harmonic transition-state theory on r2SCAN+rVV10//rev-vdW-DF2 gives Si₂H₆(ads) → 2 SiH₃(ads) on Mo(110) with 10.7 preadsorbed Si atoms per nm² (1.12 nm² cell) (remark: the same calculation in rev-vdW-DF2 missed its lab check on clean surfaces' barriers) a log10 of the forward rate constant in s⁻¹ at 200 °C of 4.9, a log10 of the forward rate constant in s⁻¹ at 300 °C of 6.1, a log10 of the forward rate constant in s⁻¹ at 400 °C of 6.9, a 300 °C reverse rate constant per site at unit coverages, log10(k/s⁻¹) of -6.7 and a reactive sticking coefficient at 300 °C (log10) of -5.8.